| Crystal | Symmetry | Functional | Density of states N(E) averaged over approximately EF ± 0.2 eV [states/eV per atom] |
|---|---|---|---|
| Au2 Ge1 Sn1 Te4 | Fmm2 | PBEsol+D3(BJ) | 0.195 |